Computed values

r2SCAN predicts that Rh2ZnH2 (I4/mmm) has a mass density of 9.69 g/cm^3, an energy relative to the most stable decomposition products of 5 meV atom⁻¹, a cohesive energy of 3.58 eV/atom and a density of states at the Fermi level of 0.38 per eV per atom. r2SCAN predicts that alpha-Ta₂C (P3̄m1) has a ρph(300 K) along the best-conducting direction (r2SCAN) of 11.96 μΩ cm.